First-principles data

formula, space group, case, functional, remark, net spin on all the Ge atoms [electrons], net spin on all the Si atoms [electrons]
zinc-blende Si0.5Ge0.5, F-43m, "germanium–silicon divacancy (V_Ge–V_Si), ordered alloy phase, net charge -1, electron spin 1/2, defect symmetry close to C1", DD-PBE0 on HSE06 geometries, the ground state is unsure; sensitive to the k-mesh, 0.61, 0.39